DFT results

Formula	System	Method	Remark	Quadrupolar coupling constant of ⁹¹Zr [MHz]
monoclinic zirconium dioxide	Cl-F pair (ClO–FO), charge +1, spin 1/2, on the O site with 3 Zr at a mean 2.09 Å and the O site with 3 Zr at a mean 2.09 Å, about C1 symmetry, nucleus: Zr with 7 O at 2.05 to 2.26 Å, 3.23 Å from the atom with the most spin	r2SCAN on HSE06 geometries	not checked against measurements	-31.8